crystal & space group & system & method & remark & formation energy [eV/atom] \\
\hline
cubic ordered Si$_{0.5}$Ge$_{0.5}$O$_2$ & No. 216 & - & SevenNet-l3i5+D3(BJ) (machine-learned potential) & - & -2.13 \\
H-LaBO$_3$ & - & - & r2SCAN+rVV10 & doubtful: it includes the strain energy of another functional's geometry & -3.41 \\
triclinic Mg$_4$ZrSnSi$_2$N$_8$ & No. 1 & - & PET-OMAD-S (machine-learned potential) & - & -1.07 \\
orthorhombic Mn$_4$V$_2$O$_{13}$ & No. 69 & - & PBE+U & - & -1.79 \\
W2MoS9 & P-3m1 & - & SCAN & doubtful: it includes the strain energy of another functional's geometry & 0.02 \\
monoclinic Al$_5$PAs$_2$Sb$_2$ & No. 8 & - & PET-MAD-S 1.6 (machine-learned potential) & - & -0.46 \\
monoclinic Hf$_3$CN$_2$ & No. 12 & C2/m atomic arrangement with 44% mixed pairs & SevenNet-0 (machine-learned potential) & - & -1.58 \\
ScAlGa2N4 & Pm & - & PET-OMat-S+D3(BJ) (machine-learned potential) & - & -1.09 \\
trigonal Cr$_2$WTa$_3$C$_6$ & No. 143 & - & r2SCAN meta-GGA & doubtful: it includes the strain energy of another functional's geometry & 0.04 \\
monoclinic ordered Sn$_{0.25}$Si$_{0.75}$O$_2$ & No. 5 & - & WC & doubtful: it includes the strain energy of another functional's geometry & -2.41 \\
D022 NbAl3 & I4/mmm & - & MACE-MPA-0 (machine-learned potential) & - & -0.44 \\
orthorhombic TiHf$_2$NbO$_8$ & No. 65 & - & DFT (PBEsol) & - & -3.23 \\